| compound | symmetry | method | remark | highest zone-center phonon frequency [cm⁻¹] |
|---|---|---|---|---|
| CuV2C | R3m | DFT-PBEsol | without LO-TO splitting | 752 |